Within PBEsol ΔSCF on r2SCAN+rVV10 geometries, a surface W atom (bonded to 10 W, and to 2 C and W of the adsorbate; level with the adsorbate-free surface's top heavy atom) beside the adsorbed product of the step W(CO)5* → W(CO)4* + CO* (earlier: W(CO)6 dissociates at its bond to CO) on W(110) (clean surface) (coverage 0.88 per nm²) (remark: its lab check passed, but had no case like this; the product may have lower forms) is found to have a W 4f7/2 binding energy (referenced to the Fermi level, calibrated to one measured line) of 31.23 eV and a W 4f7/2 relative binding energy (substrate line set to zero) of -0.16 eV.